Calculated properties

Within r2SCAN meta-GGA, CaSrNI in P-6m2 is found to have a formation enthalpy of -1.41 eV atom⁻¹.
Ca3CdZn2N2As2 in Pm was studied in HSE06 hybrid DFT, where its V/N equals 18.9 Å3/atom.